DFT results

At the TASK level, an O vacancy near the interface of HfO2/SiO2 on Si(001) (2.6 Å into the amorphous SiO2 from interface 4, the lower (001) face of Si against SiO2, at a site bonded to 2 Si) (remark: one site in one model; includes a wider rearrangement of the stack; not converged with the cell's size; the same calculation in HSE06 missed its lab check) shows an effective correlation energy U (charge +1) of 0.24 eV.

According to r2SCAN ΔSCF on r2SCAN+rVV10 geometries, a Cl atom (bonded to Sn) of intact adsorbed SnCl4 on bare NiSi(010), in the setting Pnma, whose b is the shortest axis (coverage 0.89 per nm²) (remark: its lab check passed, but had no case like this; the thin slab distorts; the surface is metastable, as it has a lower form; partly dissociated, with a bond stretched by over 18%; at best metastable, as a reacted form is lower; a charge-transfer final state, so the main line may lie higher) has a core-level Cl 2p3/2 binding energy (from the Fermi level, calibrated to one measured line) of 198.42 eV.

According to PBE0-D3(BJ)//ωB97X-D3(BJ), the gas-phase dissociation Fe(CO)(NO)2 → Fe(CO)(NO) + NO (remark: not checked against measurements) has a bond dissociation energy at 0 K of 2.08 eV.

According to HSE06 on r2SCAN geometries, an O atom (of a hydroxyl; neighbours Ga at 1.92 Å (which has 5 O), Zn at 1.98 Å (5 O); H at 0.983 Å; 0.98 Å from the defect) at interstitial H (charge -1; as a hydroxyl; nearest metals Ga at 2.4 Å, Ga at 2.4 Å, Zn at 2.6 Å, Zn at 3.1 Å and Zn at 3.1 Å) in amorphous InGaZnO4 (remark: such values missed their lab check; a learned potential made the glass; metals trap two of the electrons, and in HSE06 such forms are almost never as stable as charge +1; includes a lasting rearrangement of the glass) has a quadrupole coupling C_Q of ¹⁷O of -5.13 MHz and a field-gradient asymmetry η of 0.57.

According to r²SCAN, an O atom (bonded to 3 In and 1 Zn; 2.91 Å from the defect) at interstitial H (charge -1; as H on metal; nearest metals In at 1.9 Å, Zn at 2.0 Å, In at 2.0 Å, Ga at 3.2 Å and In at 3.5 Å) in a-In–Ga–Zn–O with cation ratio In:Ga:Zn = 4:1:1 (remark: not checked against measurements; a learned potential made the glass; usually not the lowest form at this charge; without the cell's charged background, about 0.2 eV higher per unit of positive charge; with the core hole its sign may differ) has an initial-state O 1s binding-energy shift (relative to its element's mean in the defect-free film) of 0.10 eV and an initial-state O 1s binding-energy shift (relative to the same atom without the defect) of -0.13 eV.

According to r²SCAN, an O atom (bonded to 3 Ga; 2.41 Å from the defect) at an O vacancy (charge 0; the missing O was bonded to 4 Ga; nearest metals Ga at 1.4 Å, Ga at 2.0 Å, Ga at 2.1 Å, Ga at 2.2 Å and Ga at 3.4 Å) in amorphous Ga$_{2}$O$_{3}$ (a-Ga$_{2}$O$_{3}$) (remark: not checked against measurements; a learned potential made the glass; with the core hole its sign may differ) has an initial-state O 1s binding-energy shift (relative to its element's mean in the defect-free film) of 0.44 eV and an initial-state O 1s binding-energy shift (relative to the same atom without the defect) of 0.43 eV.

According to HSE06-D3(BJ)//r2SCAN+rVV10 with a ωB97M-V cluster correction, the etch step (*Si)CF3 → *SiF + CF2(g) (CF2 leaving; once the site has reacted with 2 F2; C in place of the reacting Si atom) on dimerized Si(100)-(2×1) with one terminal Si-F bond per dimer atom (1.18 nm² cell) (remark: r2SCAN+rVV10 missed its lab check on barriers; a lower path may exist; may include the relief of strain in an etched pit; other bonds change too; the saddle covers only part of the step) has a reverse barrier (from an intermediate) of 1.47 eV.

At the LAK on r2SCAN geometries level, an O atom (neighbours Ga at 1.88 Å (which has 4 O), Ga at 1.98 Å (5 O), Ga at 2.10 Å (5 O), Ga at 2.23 Å (6 O); H at 2.25 Å; 2.25 Å from the defect) at interstitial H (charge 0; as H on metal; nearest metals Ga at 2.1 Å, Ga at 2.2 Å, Ga at 2.9 Å, Ga at 2.9 Å and In at 3.1 Å) in amorphous InGaO_x (In/Ga = 1/5) (remark: a learned potential made the glass; the structure isn't a minimum in HSE06; this form is never the stable one in HSE06) shows an isotropic ¹⁷O hyperfine coupling of -34.0 MHz, a principal ¹⁷O hyperfine value (smallest in size) of -19.8 MHz, a principal ¹⁷O hyperfine value (middle in size) of -20.2 MHz and a principal ¹⁷O hyperfine value (largest in size) of -62.0 MHz.

At the r2SCAN+rVV10 level, NMe3 adsorbed on β-Si3N4(0001) with 6.0 F and 6.0 NH per nm² (coverage 0.67 per nm², intact) (remark: not checked against measurements) shows an adsorption energy (negative if bound) of -0.54 eV.

According to r²SCAN, H interstitial in an amorphous In-Ga mixed oxide (In:Ga = 2:1 by moles of metal) (charge -1, with H bonded to Ga at 1.60 Å, and 2.45 Å from the nearest O) (remark: a learned potential made the glass; this method's wavenumbers just missed their lab check) has a highest harmonic wavenumber of H of 1728 cm-1 and a Bader charge of H of -0.44 e.

At the GGA-PBEsol level, polar Pca2₁ Hf$_{0.5}$Zr$_{0.5}$O$_{2}$ containing Mg on 3.12% of cation sites together with compensating O-site vacancies on 1.56% of O sites ((111) film at -3% biaxial strain, one quasi-random Zr16Hf15MgO63 cell, single domain, axis 1 the long one and 3 along the polarization as counted from fluorite) (remark: not checked against measurements) shows an elastic constant C11 of 419 GPa, an elastic constant C22 of 399 GPa, an elastic constant C33 of 378 GPa, an elastic constant C23 of 139 GPa, an elastic constant C13 of 145 GPa and an elastic constant C12 of 182 GPa.

At the PBEsol ΔSCF on r2SCAN+rVV10 geometries level, a C atom (in C2H7HfO3Zn; bonded to 2 H, C and Zn) of the adsorbed product of the step Hf-O-H* + ZnEt2 → Hf-O-ZnEt* + C2H6 (earlier: HfCl4 binds at O-H and loses Cl as HCl, then H2O replaces the grafted group's Cl with OH, releasing HCl (three times)) on OH-terminated α-cristobalite SiO$_{2}$(101) bearing 4.9 single Si–OH groups per square nanometer (coverage 0.61 per nm²) (remark: its lab check passed, but had no case like this; the product may have lower forms) shows a core-level C 1s binding energy (from the vacuum level of the adsorbate-free surface, calibrated to one measured line) of 289.67 eV.

According to optB88-vdW//r2SCAN+rVV10, an inhibitor layer of (dimethylamino)trimethylsilane (bound by SiMe3(NMe2) + H* → SiC3H9* + C2H7N) on amorphous Si$_{2}$N$_{2}$O functionalized with NH$_{2}$ at 1.7/nm², OH at 3.4/nm² and NH at 3.4/nm² (1.18 nm² cell) (remark: r2SCAN+rVV10 missed its lab check on layers' densities and losses; one patch of a glass that a learned potential made; the slab has a lower form) has a reaction energy per added molecule (from 0 to 0.8 per nm²) of -1.05 eV, a reaction energy per added molecule (from 0.8 to 1.7 per nm²) of -0.92 eV, a reaction energy per added molecule (from 1.7 to 2.5 per nm²) of -0.53 eV and a reaction energy per added molecule (from 2.5 to 3.4 per nm²) of 0.13 eV.

At the transition-state theory on HSE06-D3(BJ)//r2SCAN+rVV10 with a ωB97M-V cluster correction level, the reaction SnCl2(g) + H* → SnHCl2* (insertion in a surface bond) at a surface Ge atom next to Si on H-terminated Si(001)-(2×1) (2.36 nm² cell) (remark: not checked against measurements) shows a log10 of the rate of crossing the barrier in s⁻¹ (from the gas at 1 Torr, per free site, 400 °C) of -5.3, a log10 of the rate of crossing the barrier in s⁻¹ (from the gas at 1 Torr, per free site, 600 °C) of -3.7, a log10 of the rate of crossing the barrier in s⁻¹ (from the gas at 1 Torr, per free site, 800 °C) of -2.6, a log10 of the rate of crossing the barrier in s⁻¹ (from the gas at 1 Torr, per free site, 1000 °C) of -1.9, a log10 of the rate constant of crossing the barrier in s⁻¹ (from the adsorbed state, 400 °C) of 1.1 and a log10 of the rate constant of crossing the barrier in s⁻¹ (from the adsorbed state, 600 °C) of 3.8.

According to r²SCAN, amorphous indium-antimony oxide with a cation ratio of In:Sb = 5:1 (remark: a learned potential made the glass; not checked against measurements) has a share of In atoms with coordination number 4 of 4 %, a share of In atoms with coordination number 5 of 38 %, a share of In atoms with coordination number 6 of 55 % and a share of In atoms with coordination number 7 of 3 %.

According to r2SCAN-D4//ωB97X-D3(BJ), the process C$_{2}$HCl$_{3}$(g) + e⁻ → CHClCCl(g) + Cl⁺(g) + 2e⁻ (parent molecule: trichloroethylene) has a thermochemical threshold energy at 0 K of 16.69 eV.

At the RPBE level, ZnO (space group P63mc) (wurtzite structure, in shear on (0001) along [1-100], other stresses relaxed) shows a true shear stress (at 1.4% shear strain) of 0.53 GPa, a true shear stress (at 3.5% shear strain) of 1.30 GPa, a true shear stress (at 7% shear strain) of 2.56 GPa, a true shear stress (at 10.5% shear strain) of 3.75 GPa, a true shear stress (at 14% shear strain) of 4.84 GPa and a true shear stress (at 17.5% shear strain) of 5.82 GPa.

At the DD-PBE0 on HSE06 geometries level, tungsten in an interstitial position in monoclinic HfO$_{2}$ (charge +1, spin 1/2, about C1 symmetry, nucleus: W with 6 O at 2.09 to 2.21 Å and 4 Hf at 2.59 to 2.84 Å, part of the defect and with the most spin) (remark: transition-metal guests' couplings missed their lab check; much of the isotropic part may be the PAW potential's error; the PAW potential made test molecules' isotropic parts too large; the orbital term is left out, and may be large; the isotropic part lacks core polarization) shows an isotropic ¹⁸³W hyperfine coupling a of 229 MHz.

According to GGA-PBEsol, non-polar orthorhombic (Pbcn) HfO2 with Al on 6.25% of the cation sites and compensating vacancies on 1.56% of the O sites (clamped to the polar phase's (111) plane at +3% biaxial strain, in its own lowest orientation, one quasi-random Hf30Al2O63 cell) (remark: not checked against measurements) has a shortest edge of the pseudocubic cell of 4.986 Å, a middle edge of the pseudocubic cell of 5.166 Å and a longest edge of the pseudocubic cell of 5.551 Å.

At the LC-ωPBE-D3(BJ)/SMD//B3LYP-D4 level, the aqueous cleavage of the Si-O bond of SiF3-OB(OH)3⁻ (a cluster model of borosilicate glass) by acid hydrolysis with H3O⁺ (3 further explicit waters, etchant at 1 mol/L, associative path) (remark: this method missed its lab check) shows a Gibbs energy barrier at 25 °C (largest rise from the reactants or any minimum reached first) of 23.9 kJ/mol and a log10 of the Eyring rate per bond in s⁻¹ (25 °C, 1 mol/L of etchant) of 8.6.

According to scalar-relativistic r2SCAN, the C–In pair (neutral atoms, isolated) (lowest electronic state found, spin-unrestricted) has an expectation value of S² (1.6 Å apart) of 0.79, an expectation value of S² (1.8 Å apart) of 3.76 and an expectation value of S² (2 Å apart) of 3.76.

At the BEEF-vdW on rev-vdW-DF2 geometries level, an ordered monolayer of the thiol C12H26S (R-SH → RS* + ½ H2, R = dodecyl) on pristine (111) facet of Pt (4.28 molecules per nm², 2 per cell) (remark: this kind of calculation missed its lab check; such changes were mostly too negative) shows a change in work function on coating of -2.04 eV.

At the RPBE//rev-vdW-DF2 level, the reaction RuO(cymene)* → Ru(cymene)* + O* on Ru(10-15) (cymene: p-cymene) (remark: this method puts whole depositions too far uphill; a bond is so stretched that an adsorbate may be little more than its pieces) shows a reaction energy (each species adsorbed separately) of -0.58 eV.

According to r2SCAN+rVV10//rev-vdW-DF2, SiClI$_{2}$ adsorbed on the (110) facet of tetragonal-phase MoSi$_{2}$ terminated by molybdenum and silicon (remark: the same calculation in rev-vdW-DF2 missed its lab check) has a formation energy (against HCl(g), SiH4(g), HI(g) and H2(g)) of -4.89 eV.

At the r2SCAN+rVV10 level, a freestanding (111)-oriented ZrO$_{2}$ thin film 5 cation layers thick, cut from the ferroelectric orthorhombic Pca2_1 phase (polar axis c, 1×2 cell, with 1 × (O²⁻ added on the positive face and O²⁻ taken off on the negative face) per 92 Å² cell) (remark: not checked against measurements) shows a mean bond length of O bound to 2 cations (at the polarization's positive face) of 2.01 Å, a mean Bader charge of O bound to 2 cations (at the polarization's positive face) of -1.27 e, a mean bond length of O bound to 3 cations (at the polarization's positive face) of 2.16 Å, a mean Bader charge of O bound to 3 cations (at the polarization's positive face) of -1.34 e, a mean bond length of O bound to 4 cations (at the polarization's positive face) of 2.23 Å and a mean Bader charge of O bound to 4 cations (at the polarization's positive face) of -1.36 e.

At the LAK on r2SCAN geometries level, a Zn atom (neighbours O at 1.94, 1.95, 1.98 and 2.00 Å; nearest metal Zn at 2.70 Å; 4.2 Å from the defect) at an O vacancy (charge +1; the missing O was bonded to 2 Ga and 1 Zn; nearest metals Ga at 1.4 Å, Ga at 1.7 Å, Zn at 2.6 Å, Zn at 3.1 Å and Zn at 3.2 Å) in amorphous GaZnO_x (Ga/Zn = 1/5) (remark: not checked against measurements; a learned potential made the glass; the structure isn't a minimum in HSE06; the isotropic part lacks core polarization; this form is never the stable one in HSE06) shows an isotropic ⁶⁷Zn hyperfine coupling of 6.8 MHz, a principal ⁶⁷Zn hyperfine value (smallest in size) of 4.9 MHz, a principal ⁶⁷Zn hyperfine value (middle in size) of 5.6 MHz and a principal ⁶⁷Zn hyperfine value (largest in size) of 10.0 MHz.

At the rev-vdW-DF2 on r2SCAN+rVV10 geometries level, one Ti atom on free-standing monolayer 1H-MoS2 with two neighbouring S vacancies in the upper face (remark: the same calculation in r2SCAN+rVV10 missed its lab check) shows a binding energy (at its deepest site, against the free atom, positive if bound) of 5.69 eV, an energy relative to the free atom (at the transition state for passing through) of -2.64 eV, an energy relative to an adatom on the pristine sheet (at its deepest site) of -2.97 eV and an energy relative to an adatom on the pristine sheet (at the transition state for passing through) of 0.08 eV.

According to binary-encounter-Bethe (BEB) theory on Hartree-Fock orbitals with an ωB97M-V threshold, gaseous SiCl2(OSiH3) (name: dichloro(siloxo)silicon) (remark: not checked against measurements) has a peak total electron-impact ionization cross section of 13.7 Å² and an electron energy at the peak of the ionization cross section of 72 eV.

According to optB88-vdW//r2SCAN+rVV10, the reaction Hf(OiPr)4 → C12H27HfO4* + H* (by C-H scission; Hf(OiPr)4 = tetraisopropoxohafnium) at a full inhibitor layer of aniline (bound by aniline → C6H6N* + ½ H2; 5.4 per nm²) on clean (111) surface of copper (1.48 nm² cell) (remark: not checked against measurements; a higher saddle may lie on the way; a surface atom is drawn up, over an unknown barrier; an unconfirmed saddle; the inhibitors move aside, over an unknown barrier) has a transition-state energy (relative to the separated reactants) of 1.33 eV, an activation barrier (from the adsorbed state) of 2.44 eV and a shift of the transition-state energy by the inhibitor (inhibited less uninhibited surface, each at its best site) of 2.03 eV.

According to r2SCAN with semicore states, an In atom (bonded to 6 O at 2.05 to 2.43 Å) in a-In–Ga–Zn–O with cation ratio In:Ga:Zn = 10:1:1 (defect-free, quenched sample 4) (remark: such values missed their lab check, which had only other elements; a learned potential made the glass) has a quadrupole coupling C_Q of ¹¹⁵In of -353 MHz.

At the r2SCAN+rVV10 level, the reaction Si-H + HCl → Si-Cl + H2 of one molecule with one Si-H bond in hydrogenated amorphous silicon carbonitride (SiCN:H) with 39% H (modelled as Si36N22C28H54) (at one 1.49 Å bond picked for a low transition state, with the attacked Si bonded to 1 H, 1 N and 2 C, and the leaving H to 1 Si) (remark: the glass is a bond-switching model) shows a zero-point correction to the energy of the molecule beside the bond before it reacts (relative to the free gas and the empty glass) of 0.04 eV, a zero-point correction to the transition-state energy (relative to the free gas and the empty glass) of 0.00 eV and a zero-point correction to the reaction energy (from the free gas and the empty glass, with the by-product removed to the gas) of -0.10 eV.

At the scalar-relativistic ωB97M-V level, an isolated pair of neutral Cu and Hg atoms (lowest electronic state found, head-on collision, by centre-of-mass energy) (remark: not checked against measurements) shows a distance of closest approach (at 1000 eV) of 0.666 Å and a distance of closest approach (at 3000 eV) of 0.4905 Å.